Computed values

| crystal | symmetry | system | functional | remark | result |
|---|---|---|---|---|---|
| a-In-Zn-O (cation ratio In:Zn = 1:2) | - | O atom (bonded to 3 In and 1 Zn; 3.10 Å from the defect) at an O vacancy holding one H (charge -1; as H on metal; the missing O was bonded to 4 Zn; nearest metals Zn at 1.8 Å, Zn at 1.8 Å, Zn at 2.0 Å, Zn at 2.1 Å and Zn at 2.9 Å) | r2SCAN | such values missed their lab check; a learned potential made the glass; it may ionize in a larger cell; metals trap two of the electrons, and in HSE06 such forms are almost never as stable as charge +1 | nuclear quadrupole coupling constant C_Q of ¹⁷O 1.65 MHz; EFG asymmetry parameter η 0.73 |
| HF-assisted peracetic acid oxidation of the Si–H bond in Si(SiH3)(OH)2-H in water (Si cluster model) | - | 3 further explicit waters, etchant at 1 mol/L, its parts already together, multistep oxidation | r2SCAN-D4/SMD//B3LYP-D4 | this method missed its lab check | free energy of activation ΔG_act (25 °C, max. rise from reactants or any prior minimum) 49.0 kJ/mol; per-bond log10 TST rate (rate in s⁻¹) for 1 M preassociated etchant at T = 25 °C 4.2 |
| anatase titania | I41/amd, tetragonal | migration of the Ag interstitial, path: the lowest for long-range travel, charge +1 | PBEsol | not checked against measurements | lowest principal value of the migration dipole tensor, P_saddle − ⟨P_ground⟩ with the ground state averaged over its orientations (positive when it dilates the lattice) -4.7 eV; ΔP2 (ΔP1 ≤ ΔP2 ≤ ΔP3), principal values of the saddle-point elastic dipole minus the orientation-averaged ground-state dipole, positive = expansive 6.7 eV; maximum eigenvalue of the elastic dipole difference P_saddle − ⟨Pgs⟩, with ⟨ ⟩ the average over orientations (positive = expansive) 13.2 eV |
| cubic zirconium mononitride | Fm-3m, cubic | in biaxial tension in (111), equal strains in the plane, free along its normal | r2SCAN | - | biaxial modulus in the linear elastic regime 462 GPa |
| single Zn adatom at a type-A step edge (square microfacet) of Al(111) | - | - | transition-state theory on r2SCAN+rVV10 | this method missed its lab check on barriers | hopping rate per path for step descent at 25 °C 4.7e+09 s⁻¹; hopping rate per path for step descent at 100 °C 1.6e+10 s⁻¹; hopping rate per path for step descent at 250 °C 6.2e+10 s⁻¹ |
| clean monoclinic HfO2(-111) surface | - | band of the antisymmetric Hf-O stretch of O bonded to four Hf (mixed with the antisymmetric Hf-O stretch of O bonded to three Hf; one mode per cell) at the reacting site after the step HfCl4 → HfCl3* + Cl*, 1.3 nm² cell | r2SCAN+rVV10 | not checked against measurements; the product may have lower forms; less sure, as it couples to atoms that were held | infrared intensity per cell for polarization perpendicular to the surface 0.8 km/mol |
| hydrogen interstitial in a-Ga2O3 | - | 180-atom sample no. 8 | r2SCAN + transition-state theory | a learned potential made the glass; the activation energy is too high, to judge by measurements | common logarithm of the pre-exponential diffusion constant D₀ in cm² s⁻¹, charge state +1, 100 to 400 °C -1.4 |
| a-In-Ga-O (cation ratio In:Ga = 1:5) | - | Ga atom (bonded to 5 O; 3.81 Å from the defect) at an O vacancy (charge +2; the missing O was bonded to 3 Ga; nearest metals Ga at 1.8 Å, Ga at 2.3 Å, Ga at 2.4 Å, Ga at 2.5 Å and In at 3.5 Å) | LAK on r2SCAN geometries | such values missed their lab check; a learned potential made the glass | C_Q(⁷¹Ga) 10.0 MHz |
| tetragonal Al2SbAs | P-4m2, tetragonal | Cl_i center, an ordered alloy | r2SCAN+rVV10 | - | Cl–Al nearest-neighbour bond length for charge +1 2.26 angstrom |
| hexagonal tungsten monocarbide | P-6m2, hexagonal | WC-type structure, in biaxial tension in (10-10), equal strains in the plane, free along its normal | r2SCAN | - | through-thickness strain at 0.8% equibiaxial strain -0.4 %; through-thickness strain at 2% equibiaxial strain -1.1 %; through-thickness strain at 4% equibiaxial strain -2.0 %; through-thickness strain at 6% equibiaxial strain -2.9 %; through-thickness strain at 8% equibiaxial strain -3.8 %; through-thickness strain at 10% equibiaxial strain -4.5 % |
| sapphire (aluminium oxide) | - | Os_Al center, charge +3, spin 1, about C1 symmetry, nucleus: Al with 6 O at 1.78 to 2.17 Å, 2.92 Å from the atom with the most spin | r2SCAN on HSE06 geometries | the isotropic part lacks core polarization | isotropic ²⁷Al HFCC 6.67 MHz; ²⁷Al anisotropic hyperfine constant b (A∥ = a + 2b) 1.10 MHz |
| Zr at the (11-22)[1-100] symmetric tilt grain boundary in hcp Ru | - | most stable site, one solute atom per 0.95 nm² | r2SCAN | - | closest Zr-Ru separation at the solute atom 2.69 angstrom; net Bader charge of the Zr solute 1.60 e; Voronoi cell volume of the Zr solute 15.3 Å^3 |